Computed values

## tetragonal Ag2MnSnSe4 (space group I-42m, tetragonal)
DFT (PBEsol) results
calculated energy band gap: 0.00 eV

## rhombohedral Cs3TlF4 (space group R3m, rhombohedral), -2% biaxial strain in the (0001) plane
hybrid DFT (HSE06) results
calculated energy band gap: 5.18 eV

## Y2C (space group Cmcm)
DFT (PBEsol) results
density of electronic states g(E) within roughly 0.2 eV on either side of the Fermi level: 0.925 states/eV per atom
total energy with respect to the R-3m structure: 89.04 meV atom⁻¹

## orthorhombic LaSbS2F2 (space group Pmn2_1, orthorhombic), +2.25% biaxial strain in the (001) plane
DFT (PBEsol) results
remark: without LO-TO splitting
maximum zone-center phonon frequency (no LO-TO splitting): 365 1/cm

## rhombohedral Mg2Hg3S4Se (space group R3m, rhombohedral)
N12-SX results
calculated energy band gap: 0.95 eV

## stannite CuMn2InSe4, -2.25% biaxial strain in the (001) plane
DFT (r2SCAN) results
largest local spin magnetic moment μ_spin: 4.335 μ_B
elastic strain energy: 4.334 meV atom⁻¹
mean in-plane normal stress in the tension-positive convention: -1.268 GPa

## cubic lead metasilicate (space group Pm-3m, cubic)
DFT (PBEsol) results
remark: without LO-TO splitting
maximum zone-center phonon frequency (no LO-TO splitting): 555 1/cm

## orthorhombic MgLaAgSiGe (space group C222_1, orthorhombic)
DFT (r2SCAN) results
volume per atom: 20.9 Å³/atom

## tetragonal PbCd2Hg2Se5 (space group I-4m2, tetragonal)
DFT (LDA) results
formation energy: -0.32 eV per atom

## trigonal Pt2S3Te (space group P3m1, trigonal), -1.5% biaxial strain in the (0001) plane
rVV10 results
volume per atom: 20.7 Å³/atom

## hexagonal YSeH (space group P6_3/mmc, hexagonal)
PBEsol on HSE06 bands+SOC results
electron mobility averaged over all directions at 300 K: 125.8 cm²/(V s)
basal-plane electron mobility at 300 K: 135.2 cm²/(V s)
c-axis electron mobility μ_n (300 K): 107.0 cm²/(V s)
p-type carrier mobility at 300 K (orientational average): 216.7 cm²/(V s)
μ_h in the basal plane at 300 K: 291.6 cm²/(V s)
out-of-plane (c-axis) hole mobility at 300 K: 67.09 cm²/(V s)

## monoclinic CaPbCdO2Cl2 (space group Cm, monoclinic)
DFT (r2SCAN) results
remark: without LO-TO splitting
maximum zone-center phonon frequency (no LO-TO splitting): 518 1/cm